hydroxylated (101) face of α-cristobalite SiO₂ with 4.9 OH nm⁻² present as single silanols, band of the Si-O stretch of OH bonded to Hf and Si (one mode per cell) at the reacting site after the step O-HfCl3* + H2O2 → O-HfCl2(OOH)* + HCl (earlier: HfCl4 binds at O-H and loses Cl as HCl), in-plane cell area of 1.6 nm² | r²SCAN+rVV10 (remark: not checked against measurements; the product may have lower forms; less sure, as it couples to atoms that were held) | infrared intensity (per cell, field normal to the surface) 34 km/mol